DFT results

We ran DFT-HSE06 on the (100) surface of BaCuGa3 in I4mm (4.4 Å film) and found that its computed bandgap is 0.00 eV.
When CaSiSr in P-62m, no. 189 is calculated with rSCAN, the computed bandgap is 0.00 eV.